Crystal & Symmetry & Method & Remark & Formation energy referenced to the P4/nmm phases of BaAgCuAs$_2$ and BaLiCuAs$_2$ [meV per atom] \\
\hline
Ba$_2$LiAgCu$_2$As$_4$ & P-4m2 & PBEsol+D3(BJ) & doubtful: it includes the strain energy of another functional's geometry & -15.44 \\